- Fr2Li3Br5 [C2/m]: r²SCAN+rVV10 electron density of states mass 0.35 m_e, effective density of conduction states at 300 K 5.1e+18 per cm³, distance to the next conduction band 1.16 eV, hole mass 2.0 m_e, hole density of states mass 2.6 m_e, effective density of valence states at 300 K 1e+20 per cm³
- BaYb2CoO5 [Pnma]: r²SCAN+U quadrupole coupling size (Co) 86.6 MHz, highest NQR line (Co) 17.6 MHz
- AuRhTeO6 [P-31c]: r2SCAN mean Bader basin volume (Au) 16.4 Å³, mean Bader basin volume (Rh) 11.2 Å³, mean Bader basin volume (Te) 9.0 Å³, mean Bader basin volume (O) 11.8 Å³
- monoclinic strontium metaniobate [C2/m, monoclinic]: r2SCAN distance to the next valence band 0.03 eV
- double perovskite cesium sodium yttrium fluoride: r2SCAN field gradient Vzz (Cs) 0.00 ×10²¹ V/m², field gradient Vzz (Na) 0.00 ×10²¹ V/m², field gradient Vzz (Y) 0.00 ×10²¹ V/m², field gradient Vzz (F) 1.09 ×10²¹ V/m², field gradient's asymmetry (F) 0.00
- monoclinic NbVMoO6 [C2/c, monoclinic]: HSE06 computed band gap 0.82 eV
- monoclinic BaSn2Cl6 [C2/m, monoclinic]: r²SCAN+rVV10 nearest neighbours (Sn–Cl) 2.53 Å, nearest neighbours (Ba–Cl) 3.15 Å
- monoclinic Y4Nb2Al3C3 [C2/c, monoclinic]: r2SCAN volume 18.7 Å³ per atom
- rhombohedral Tl3TaSe3S [R3m, rhombohedral]: r²SCAN shifted to the HSE06 gap+SOC refractive index at long wavelengths 2.78, electronic permittivity 7.70, refractive index at 589 nm 3.14, birefringence at long wavelengths 0.021, birefringence at 589 nm 0.037, onset of direct absorption at 1 per μm 2.48 eV
- trigonal Ti8Au2C3N3 [P-3m1, trigonal]: r2SCAN (remark: metallic, and in good metals electrons carry most of the heat) bulk over shear modulus 1.83, longitudinal sound speed 7.02 km/s, transverse sound speed 3.95 km/s, mean sound speed 4.40 km/s, Debye temperature 577 K, minimum lattice thermal conductivity 1.6 W/(m K)
- monoclinic BaYF5 [P21/m, monoclinic]: r²SCAN shifted to the HSE06 gap refractive index at long wavelengths 1.51, electronic permittivity 2.28, refractive index at 589 nm 1.52, birefringence at long wavelengths 0.020, birefringence at 589 nm 0.021, Abbe number 94
- Mo2Co3Ir3 [P-6m2]: r2SCAN interband ε2 (0.5 eV) 66, interband ε2 (0.75 eV) 58, interband ε2 (1 eV) 49, interband ε2 (1.25 eV) 50, interband ε2 (1.5 eV) 48, interband ε2 (2 eV) 51